gas-phase dissociative ionization e⁻ + SiMe3(Me-amd) → SiMe2(Me-amd) + CH3⁺ + 2 e⁻, Me-amd: N,N'-dimethylacetamidinato
functional: r2SCAN-D4//ωB97X-D3(BJ)
remark: not checked against measurements
thermochemical threshold energy at 0 K: 13.44 eV

a-Al2O3/a-SiO2 stack, Al atom (bonded to 4 O at 1.73 to 1.80 Å; 2.4 Å from the defect's centre; 0.9 Å into the amorphous Al2O3 from the interface) at interstitial H (charge +1; 0.4 Å into the amorphous Al2O3 from the interface) in a stack
functional: hybrid DFT (HSE06)
remark: one small model of the interface
intrinsic-atomic-orbital (IAO) charge of Al (ground state): 1.40 e

amorphous InGaZnO4, O atom (bonded to 4 In at 2.09 to 2.20 Å), pristine, quenched model 2
functional: LAK on r2SCAN geometries
remark: such values missed their lab check; a learned potential made the glass
quadrupole coupling C_Q of ¹⁷O: -1.61 MHz

dimerized Si(100)-(2×1) surface saturated with one H atom per dimer atom, dichlorobis(cyclopentadienyl)hafnium adsorbed, supercell area 1.18 nm², p_gas = 10 Pa
functional: transition-state theory on rev-vdW-DF2//r2SCAN+rVV10
remark: not checked against measurements
log10 of the equilibrium fractional coverage by the intact molecule, ignoring reactions (250 °C): -9.3

rupture of the W–O bond of WO2(OH)-OWO2OH (a molecular model of WO3) on attack by acetic acid in water, 3 extra explicit H2O, [etchant] = 1 M, incoming ligand coordinates to the metal first
functional: ωB97M-V/SMD//B3LYP-D4
remark: this method missed its lab check; rough, as its top isn't a saddle; the metal has fewer neighbors than in many solids, so may react far more easily than its film; the metal may hold too few waters; ωB97M-V's barriers on metals are below measured ones; forms with a further bridge, which can be much lower, were left out
Gibbs energy barrier at 25 °C (largest rise from the reactants or any minimum reached first): 53.0 kJ/mol
log10 of the Eyring rate per bond in s⁻¹ (25 °C, 1 mol/L of etchant): 3.5

zinc-blende GeSi (space group F-43m, no. 216), interstitial carbon, an ordered alloy, charge +1, C2v symmetry, local vibrational mode: the 2nd highest of 4, mainly a stretch of Ge-C
functional: DFT (r2SCAN)
harmonic wavenumber: 722 cm-1
harmonic wavenumber (64-site cell, one k-point): 714 cm-1
harmonic wavenumber (¹³C in place of ¹²C at the defect's C): 697 cm-1

beta-Ga2O3 (space group C2/m), La on Ga's site, octahedral Ga site, neutral, averaged over directions
functional: PBEsol (partly with r2SCAN force constants) + T-matrix and Boltzmann transport
remark: the same calculation in r2SCAN missed its lab check
threshold defect concentration (lowering the lattice thermal conductivity at 300 K by 10%): 1.7e+19 cm⁻³
threshold defect concentration (lowering the lattice thermal conductivity at 300 K by 50%): 2.8e+20 cm⁻³

NH2/NH-terminated amorphous Si3N4 (4.3 NH2/nm², 4.3 NH/nm²), (cyclopentadienyl)tris(dimethylamido)hafnium adsorbed on a full inhibitor layer of hexafluoroacetylacetone (enol) (bound by Hhfac + NH2* → C5HO2F6* + NH3; 1.7 per nm²), less one molecule per cell,, in-plane cell area 1.16 nm²
functional: r2SCAN+rVV10
remark: one patch of a glass that a learned potential made; the slab has a lower form
shortest distance from the molecule's H to an inhibitor's F: 2.43 Å
height of the precursor's Hf above the undisturbed layer's top heavy atom: 0.2 Å
net Bader charge of the adsorbed molecule: 0.03 e

reaction H2O* + O* → 2 OH* on Ni/Si-terminated NiSi(010) (axes b < a < c)
functional: harmonic transition-state theory on rev-vdW-DF2
remark: this method missed its lab check on barriers
log10 of the forward rate constant in s⁻¹ (200 °C, per site at unit coverages): 11.6
log10 of the forward rate constant in s⁻¹ (300 °C, per site at unit coverages): 11.7
log10 of the forward rate constant in s⁻¹ (400 °C, per site at unit coverages): 11.8
log10 of the backward rate constant in s⁻¹ (300 °C, per site at unit coverages): 6.1

polar orthorhombic (Pca21) HfO2 with Sc on 6.25% of the cation sites and W on 3.12% of the cation sites, stress-free, one quasi-random Hf29Sc2WO64 cell, single domain, axis 1 the long one and 3 along the polarization as counted from fluorite
functional: DFT (LDA)
remark: not checked against measurements
elastic constant C11: 414 GPa
elastic constant C22: 409 GPa
elastic constant C33: 395 GPa
elastic constant C23: 137 GPa
elastic constant C13: 129 GPa
elastic constant C12: 165 GPa

amorphous In-Ga-Zn-O (In:Ga:Zn = 3:1:2), In atom (bonded to 6 O; 3.49 Å from the defect) at interstitial H (charge +1; as a hydroxyl; nearest metals Zn at 2.5 Å, In at 2.5 Å, Zn at 2.7 Å, In at 2.8 Å and Ga at 3.5 Å)
functional: HSE06 on r2SCAN geometries
remark: such values missed their lab check, which had only other elements; a learned potential made the glass; includes a lasting rearrangement of the glass; the sign means little, as η is near 1
quadrupole coupling C_Q of ¹¹⁵In: -213 MHz

GaN(0001), with three F for every four top Ga atoms, reaction Ga* + F* + HCl(g) → GaCl* + HF(g) at a top Ga atom (originally bonded to 3 N and 3 F), 1.40 nm² cell
functional: r2SCAN+rVV10
remark: not checked against measurements; the polar slab has an unscreened field
reaction energy of the ligand's uptake: -0.45 eV

oxidation of the Si–Sn bond in the SiGeSn cluster model Si(OH)3-SnH3 by H2O2 in aqueous solution, reactants plus 3 explicit H2O, etchant conc. 1 M, multistep oxidative route
functional: ωB97M-V/C-PCM//B3LYP-D4
remark: this method missed its lab check
Gibbs energy of the reactant complex relative to the separated reactants (25 °C): 19.1 kJ/mol
Gibbs energy of the first intermediate relative to the separated reactants (adduct, 25 °C): 56.3 kJ/mol
Gibbs energy of the second transition state relative to the separated reactants (Si-Sn breaks and H transfer, 25 °C): 70.8 kJ/mol
Gibbs energy of the second intermediate relative to the separated reactants (with the bond broken and a new group on the center, 25 °C): 42.8 kJ/mol
Gibbs energy of the third transition state relative to the separated reactants (Sn-O forms, O-O breaks and H transfer, 25 °C): 78.7 kJ/mol
Gibbs energy of the product complex relative to the separated reactants (25 °C): -448.7 kJ/mol

t-zirconium dioxide, titanium dopant on a zirconium site
functional: hybrid DFT (HSE06)
remark: this charge state isn't settled
distance from the Ti atom to its nearest neighbour, O (charge +2): 1.84 Å
displacement of the Ti atom from the lattice site (charge +2): 0.40 Å
distance from the Ti atom to its nearest neighbour, O (charge 0): 1.87 Å
displacement of the Ti atom from the lattice site (charge 0): 0.00 Å
distance from the Ti atom to its nearest neighbour, O (charge -1): 2.01 Å
displacement of the Ti atom from the lattice site (charge -1): 0.00 Å

reaction [Co(H2O)6]³⁺ + C6H5N3 ⇌ [Co(C6H5N3)(H2O)5]³⁺ + H2O in aqueous solution, ligand, in any protonation state: benzotriazole
functional: ωB97M-V/SMD//B3LYP-D4 with no outer waters
remark: this method missed its lab check; the method's mean absolute error on like measurements is 8.1 log units
log10 of the binding constant at 25 °C: 5.5
standard Gibbs energy of reaction at 25 °C: -31.2 kJ/mol

magnesium-doped HfO2 in the polar Pca2_1 phase, Mg on 3.12% of cation sites with compensating V_O on 1.56% of O sites, (001) film with εxx = εyy = 0% in the film plane, one Hf31MgO63 SQS supercell, all polar units switched together via the tetragonal phase
functional: DFT (PBEsol)
remark: not checked against measurements; the tetragonal structure is distorted
switching barrier: 67.6 meV per formula unit
energy of the reversed state relative to the start, with the dopants left in place: 8.5 meV per formula unit
spontaneous polarization (half the charge switched along c): 50.6 μC/cm²

AlCl3 on the fluorinated rutile TiO2(110) surface carrying 5.2 terminal and 5.2 bridging F atoms per nm², molecular adsorption, coverage 0.87 nm⁻²
functional: HSE06-D3//r2SCAN+rVV10
remark: not checked against measurements; the gap nearly closes, so it's sensitive to the cell and method; depends on the slab's thickness; counts from the monomer, though the vapour can be largely dimers; the surface is metastable, as it has a lower form
adsorption energy (negative if bound): -1.24 eV

adsorbed COH on Mo(110)
functional: r2SCAN+rVV10//rev-vdW-DF2
remark: the same calculation in rev-vdW-DF2 missed its lab check
formation energy (against CH4(g), H2O(g) and H2(g)): 1.01 eV

Mg2Au (space group Pnma), r2SCAN structure, axes b < a < c
functional: r2SCAN + Boltzmann transport with a constant mean free path
remark: not checked against measurements
transverse orbital magnetoresistance Δρ/ρ (averaged over three axes, with field times mean free path at 100 T nm): 4.0 %
transverse orbital magnetoresistance Δρ/ρ (averaged over three axes, with field times mean free path at 1000 T nm): 67 %
longitudinal orbital magnetoresistance Δρ/ρ (averaged over three axes, with field times mean free path at 100 T nm): 2.4 %
longitudinal orbital magnetoresistance Δρ/ρ (averaged over three axes, with field times mean free path at 1000 T nm): 34 %

surface decomposition of SiBrCl3* to SiBrCl2* + Cl* on the Si termination of Mo3Si(110)
functional: optB88-vdW//rev-vdW-DF2
remark: the same calculation in rev-vdW-DF2 missed its lab check; DFT didn't follow the whole path
energy of the transition state relative to the gas-phase reactant: -0.38 eV

bare Ru(0001), reaction [C2H3O2]* + Ti(NMe2)4 → NMe2* + [C2H3O2]Ti(NMe2)3* (Ti(NMe2)4 = tetrakis(dimethylamido)titanium) at a full inhibitor layer of acetic acid (bound by AcOH → C2H3O2* + ½ H2; 7.6 per nm²), less one molecule per cell,, 1.57 nm² cell, gas at 10 Pa
functional: transition-state theory on r2SCAN+rVV10
remark: not checked against measurements; a chelated product may be lower; a product has no bond to the surface, and might desorb; the product can fall back, so it assumes a further step that takes 1 s; with estimated vibrations
log10 of the net rate per site in s⁻¹, ignoring competing reactions (150 °C): -23.2
log10 of the net rate per site in s⁻¹, ignoring competing reactions (250 °C): -20.9
log10 of the net rate per site in s⁻¹, ignoring competing reactions (350 °C): -20.7

orthorhombic MoPt2 (space group Immm, no. 71), r2SCAN-relaxed structure, a < b < c
functional: r2SCAN + Boltzmann transport with a constant mean free path
remark: not checked against measurements; the lattice has imaginary phonons at 295 K in one or more functionals
transverse orbital magnetoresistance Δρ/ρ (averaged over three axes, with field times mean free path at 100 T nm): 0.81 %
transverse orbital magnetoresistance Δρ/ρ (averaged over three axes, with field times mean free path at 1000 T nm): 26 %
longitudinal orbital magnetoresistance Δρ/ρ (averaged over three axes, with field times mean free path at 100 T nm): 0.39 %
longitudinal orbital magnetoresistance Δρ/ρ (averaged over three axes, with field times mean free path at 1000 T nm): 14 %

orthorhombic titanium monosilicide (TiSi) (space group Pnma, no. 62), interstitial carbon, a further low-energy site, C surrounded by 4 Ti and 2 Si, offset 1.78 Å from the closest undisplaced Ti position
functional: PBEsol on rescaled r2SCAN geometries
remark: not checked against measurements
relative energy (above r2SCAN's most stable site, which has C next to 2 Si and 4 Ti; without zero-point energy): -0.01 eV

3R-molybdenum disulphide (space group R3m, no. 160), tin dopant on a molybdenum site
functional: hybrid DFT (HSE06)
highest stable charge: 0.00 e
lowest stable charge: -2 e

AlCl3/α-quartz SiO2(0001) (bare, Si–O–Si-terminated), molecular adsorption, coverage 0.70 nm⁻²
functional: HSE06-D3//r2SCAN+rVV10
remark: not checked against measurements
adsorption energy (against half a free Al2Cl6 molecule): -0.13 eV

gaseous PH(OH)⁺, singlet, cation of: hydrido(hydroxo)phosphorus
functional: ωB97X-D3(BJ)
harmonic wavenumber (mode 1 of 6 in ascending order): 846 cm-1
harmonic wavenumber (mode 2 of 6 in ascending order): 937 cm-1
harmonic wavenumber (mode 3 of 6 in ascending order): 1047 cm-1
harmonic wavenumber (mode 4 of 6 in ascending order): 1121 cm-1
harmonic wavenumber (mode 5 of 6 in ascending order): 2431 cm-1
harmonic wavenumber (mode 6 of 6 in ascending order): 3694 cm-1

clean Ag(111), ordered monolayer of the thiol C18H38S (R-SH → RS* + ½ H2, R = octadecyl), surface density 5.56 molecules per nm², 2 in each cell
functional: optB88-vdW on rev-vdW-DF2 geometries
remark: not checked against measurements; noisy by about 0.05 eV
work function of the uncoated surface: 4.80 eV

aqueous cleavage of the Ge-Si bond of Ge(OSiH3)3-SiH3 (a cluster model of SiGe under its native oxide) by water, in neat water with 3 additional explicit waters, direct route without adduct formation
functional: PBE0-D3(BJ)/SMD//B3LYP-D4
remark: this method missed its lab check; ωB97M-V's barriers for Ge and SiGe are far above those from measured etch rates
Gibbs energy barrier at 25 °C (largest rise from the reactants or any minimum reached first): 172.7 kJ/mol
log10 of the Eyring rate per bond in s⁻¹ (25 °C, in pure water): -17.5

Σ55 (9-52)[11-2] symmetric tilt grain boundary in bcc W
functional: DFT (r2SCAN)
remark: not checked against measurements
work of separation: 5.03 J/m²

gaseous GeH3(NEtMe)
functional: PBE0-D3(BJ)
dipole moment: 0.49 D
HOMO energy: -6.27 eV
calculated HOMO-LUMO gap: 6.04 eV
zero-point energy: 351.0 kJ/mol
standard entropy at 298 K: 371 J/(mol K)
harmonic wavenumber of the strongest infrared band: 841 cm-1

amorphous porous organosilicate (SiCOH) with a 2:3 molar ratio of methyl groups to silicon (Si27C18O45H54 structural model), reaction Si-CH3 + HF → Si-F + CH4 of one molecule with one Si-CH3 bond, at one 1.84 Å bond picked for a low transition state, with the attacked Si bonded to O at 1.62, O at 1.62, O at 1.63 and C at 1.84 Å, and the leaving C to H at 1.09, H at 1.10, H at 1.10 and Si at 1.84 Å at angles of 110°, 111° and 111° to the bond
functional: transition-state theory on r2SCAN+rVV10
remark: not checked against measurements; the glass is a bond-switching model; no tunnelling or back reaction
log10 of the prefactor in s⁻¹ (including the zero-point term, 25 °C): 13.6
log10 of the rate constant in s⁻¹ (once the molecule is beside the bond, 400 °C): 0.0
log10 of the rate per bond in s⁻¹ (in equilibrium with the gas at 1 bar, 400 °C): -3.7
log10 of the prefactor in s⁻¹ (including the zero-point term, 400 °C): 12.9
log10 of the rate constant in s⁻¹ (once the molecule is beside the bond, 900 °C): 5.2
log10 of the rate per bond in s⁻¹ (in equilibrium with the gas at 1 bar, 900 °C): 0.4

cubic zinc sulphide (ZnS) (space group F-43m, no. 216), glide on (111) with slip vector 1/6[11-2], glide-set plane, stretched 3% along the slip-plane normal, with the work term of that constant normal stress included in the energy
functional: DFT (r2SCAN)
slip vector length: 2.201 Å